Computed values

With PBE0-D3(BJ)//ωB97X-D3(BJ), we obtain for gaseous MoCl5(SMe2) (name: pentachloro(dimethyl sulfide)molybdenum) (remark: not checked against measurements; a ground state's spin is unsure) an adiabatic ionization energy of 8.48 eV. Calculations on gaseous In(NMe2)2 (name: bis(dimethylamido)indium) with CCSD(T)//ωB97X-D3(BJ) (remark: not checked against measurements; a ground state's spin is unsure) yield an adiabatic ionization energy of 6.38 eV. Calculations on gaseous Ge(SiMe3)Cl2 (name: dichloro(trimethylsilyl)germanium) with ωB97M-V//ωB97X-D3(BJ) (remark: not checked against measurements) yield an adiabatic ionization energy of 6.90 eV. With ωB97M-V//ωB97X-D3(BJ), we obtain for gaseous BF3(NCMe) (name: (acetonitrile)trifluoroboron) (remark: not checked against measurements) an IP_ad (cation is a complex of weakly interacting fragments) of 11.91 eV, an adiabatic electron affinity EA_ad of 0.66 eV and an anion vertical electron detachment energy (VEDE) of 2.51 eV. Calculations on gaseous WCp(CO)2 (name: dicarbonyl(cyclopentadienyl)tungsten) with B2GP-PLYP-D3(BJ)//ωB97X-D3(BJ) (remark: not checked against measurements; a ground state's spin is unsure; spin-contaminated) yield an adiabatic ionization energy of 6.77 eV. With r2SCAN-D4//ωB97X-D3(BJ), we obtain for gaseous WF5(OtBu) (name: (tert-butoxo)pentafluorotungsten) (remark: not checked against measurements; the ion is at best metastable) an adiabatic ionization energy of 10.09 eV. With r2SCAN-D4//ωB97X-D3(BJ), we obtain for gaseous Ni(CO)2 (name: dicarbonylnickel) (remark: the double hybrid and the other functionals disagree) an adiabatic ionization energy of 8.31 eV. With ωB97M-V//ωB97X-D3(BJ), we obtain for gaseous Te(SMe) (name: (methanethiolato)tellurium) (remark: not checked against measurements; a ground state's spin is unsure) an adiabatic ionization energy of 8.21 eV. With ωB97M-V//ωB97X-D3(BJ), we obtain for gaseous MoO2Cl(NEt2) (name: chloro(diethylamido)dioxomolybdenum) (remark: not checked against measurements; the ion is at best metastable) an adiabatic ionization energy of 8.81 eV. Calculations on gaseous Co(NO)(NCMe) (name: (acetonitrile)(nitrosyl)cobalt) with ωB97M-V//ωB97X-D3(BJ) (remark: not checked against measurements; spin-contaminated; a ground state's spin is unsure) yield an adiabatic IE with rearrangement upon ionization of 5.96 eV. Calculations on gaseous Si(iBu)Cl (name: chloro(isobutyl)silicon) with ωB97M-V//ωB97X-D3(BJ) (remark: not checked against measurements) yield an adiabatic ionization energy of 8.11 eV. Calculations on gaseous CF3CHFCF2 with ωB97M-V//ωB97X-D3(BJ) (remark: not checked against measurements) yield an adiabatic ionization energy of 8.61 eV. With r2SCAN-D4//ωB97X-D3(BJ), we obtain for gaseous Si(SiH3)Cl (name: chloro(silyl)silicon) an adiabatic ionization energy of 7.96 eV. With ωB97M-V//ωB97X-D3(BJ), we obtain for gaseous IrCl3 (name: iridium trichloride) (remark: not checked against measurements; a ground state's spin is unsure) an adiabatic ionization energy of 9.59 eV, an adiabatic electron affinity EA_ad of 3.55 eV and an anion vertical electron detachment energy (VEDE) of 3.72 eV. Calculations on gaseous C4H6F (SMILES F[C]1CCC1) with ωB97M-V//ωB97X-D3(BJ) (remark: not checked against measurements) yield an adiabatic ionization energy of 6.98 eV. Calculations on gaseous Me2CO (name: acetone) with r2SCAN-D4//ωB97X-D3(BJ) yield an adiabatic ionization energy of 9.30 eV. Calculations on gaseous SbH(SMe) (name: hydrido(methanethiolato)antimony) with ωB97M-V//ωB97X-D3(BJ) (remark: not checked against measurements) yield an adiabatic ionization energy of 7.45 eV. Calculations on gaseous GaMe2(NiPr2) (name: (diisopropylamido)dimethylgallium) with PBE0-D3(BJ)//ωB97X-D3(BJ) (remark: not checked against measurements) yield an adiabatic ionization energy of 6.83 eV. With B2GP-PLYP-D3(BJ)//ωB97X-D3(BJ), we obtain for gaseous LaMe (name: methyllanthanum) (remark: not checked against measurements) an adiabatic ionization energy of 5.45 eV. With ωB97M-V//ωB97X-D3(BJ), we obtain for gaseous GeCl(NHMe2) (name: chloro(dimethylamine)germanium) (remark: not checked against measurements) an adiabatic ionization energy of 6.00 eV. Calculations on gaseous SnCl3(NHMe) (name: trichloro(methylamido)tin) with PBE0-D3(BJ)//ωB97X-D3(BJ) (remark: not checked against measurements; the ion is at best metastable) yield an adiabatic ionization energy of 8.70 eV. Calculations on gaseous RhS2 (name: rhodium disulfide) with B2GP-PLYP-D3(BJ)//ωB97X-D3(BJ) (remark: not checked against measurements; a ground state's spin is unsure; a species has a lower, rearranged form) yield an adiabatic IE with rearrangement upon ionization of 7.66 eV and an EA_vert of 2.51 eV. With ωB97M-V//ωB97X-D3(BJ), we obtain for gaseous CF3CF2CFI (remark: not checked against measurements) an adiabatic ionization energy of 8.52 eV. Calculations on gaseous WCl3 (name: tungsten trichloride) with CCSD(T)//ωB97X-D3(BJ) (remark: not checked against measurements; a ground state's spin is unsure) yield an adiabatic ionization energy of 8.25 eV. With ωB97M-V//ωB97X-D3(BJ), we obtain for gaseous ZnEt(NCMe) (name: (acetonitrile)(ethyl)zinc) (remark: not checked against measurements) an adiabatic ionization energy of 4.70 eV. With r2SCAN-D4//ωB97X-D3(BJ), we obtain for gaseous Mo(CO)2(NO) (name: dicarbonyl(nitrosyl)molybdenum) (remark: not checked against measurements) an adiabatic ionization energy of 6.90 eV. With ωB97M-V//ωB97X-D3(BJ), we obtain for gaseous MoI3 (name: molybdenum triiodide) (remark: not checked against measurements) an adiabatic ionization energy of 8.49 eV and an adiabatic electron affinity EA_ad of 3.15 eV. Calculations on gaseous FeI2 (name: iron diiodide) with PBE0-D3(BJ)//ωB97X-D3(BJ) (remark: not checked against measurements; a ground state's spin is unsure) yield an adiabatic ionization energy of 9.12 eV. Calculations on gaseous Zr(NH2)2 (name: diamidozirconium) with PBE0-D3(BJ)//ωB97X-D3(BJ) (remark: not checked against measurements; a ground state's spin is unsure) yield an adiabatic ionization energy of 5.92 eV, an EA_vert of 0.37 eV and an adiabatic electron affinity EA_ad of 0.45 eV. With ωB97M-V//ωB97X-D3(BJ), we obtain for gaseous LaClI (name: chloroiodolanthanum) (remark: not checked against measurements) an adiabatic ionization energy of 5.90 eV. Calculations on gaseous Ni(MeCp) (name: (methylcyclopentadienyl)nickel) with ωB97M-V//ωB97X-D3(BJ) (remark: a ground state's spin is unsure) yield an adiabatic ionization energy of 6.71 eV. Calculations on gaseous BHF (name: fluorohydridoboron) with CCSD(T)//ωB97X-D3(BJ) yield an adiabatic ionization energy of 7.91 eV.